Computed values

[r²SCAN] Nb3Cu2 (space group I4/mmm), at 4 GPa: wavenumber of the lowest-lying optical phonon at the Brillouin zone centre (negative if imaginary) = 105.9 cm⁻¹
[HSE06] RbZn4P2As (space group P4/mmm): wavenumber of the lowest-lying optical phonon at the Brillouin zone centre (negative if imaginary) = 45.48 cm⁻¹
[PBEsol] Ir2CuZn (space group P4mm): wavenumber of the lowest-lying optical phonon at the Brillouin zone centre (negative if imaginary) = 110.9 cm⁻¹, phonon contribution to the basal-plane electrical resistivity at room temperature = 19.06 uOhm cm, phonon-induced electrical resistivity in the c direction at room temperature = 24.98 uOhm cm, electron-phonon coupling parameter = 0.459, electronic mean free path ℓ at room temperature = 6.043 nm
[PET-OMat-S+D3(BJ) (machine-learned potential)] rutile GeO2 (space group P42/mnm), +4.5% shear strain between [001] and [110]: wavenumber of the lowest-lying optical phonon at the Brillouin zone centre (negative if imaginary) = 110.4 cm⁻¹